Crystal	Symmetry	System	Method	n-type zT_max at 900 K with κ_lat extrapolated from 300 K
Ge2SeS	Pmc21, #26	temperature: 300	derived from AMSET without the carriers' screening of phonons (r²SCAN's bands fitted to HSE06's, with spin-orbit coupling), and from the phonons' Boltzmann equation (r²SCAN+rVV10)	1.33
ScInO3	R-3, #148	-	derived from AMSET without the carriers' screening of phonons (r²SCAN's bands fitted to HSE06's, with spin-orbit coupling), and from the phonons' Boltzmann equation (r²SCAN)	0.050
MoO3	Pc, #7	temperature: 300	derived from AMSET without the carriers' screening of phonons (r²SCAN's bands fitted to HSE06's, with spin-orbit coupling), and from the phonons' Boltzmann equation (r²SCAN)	0.39
marcasite-type RuTe2	-	temperature: 300	derived from AMSET without the carriers' screening of phonons (r²SCAN's bands fitted to HSE06's, with spin-orbit coupling), and from the phonons' Boltzmann equation (r²SCAN)	0.58